DFT results

* monoclinic HfO2, tin atom occupying a hafnium lattice site complexed with a sulfur atom occupying an oxygen lattice site, charge -1, spin 1/2, on the O site with 3 Hf at a mean 2.08 Å, about C1 symmetry, nucleus: Hf with 7 O at 2.06 to 2.20 Å, 3.88 Å from the atom with the most spin: HSE06 (remark: this charge is never the stable one; the isotropic part lacks core polarization) principal ¹⁷⁷Hf hyperfine value (smallest in size) 10.4 MHz, principal ¹⁷⁷Hf hyperfine value (middle in size) 11.0 MHz, principal ¹⁷⁷Hf hyperfine value (largest in size) 13.7 MHz